According to r²SCAN with HSE06 band edges, an Y vacancy (V_{Y}) in Co₃O₆Y (C2/m, #12) (host decomposition products as atomic reservoirs) has an E_form at the VBM (q = -3) of 8.82 eV.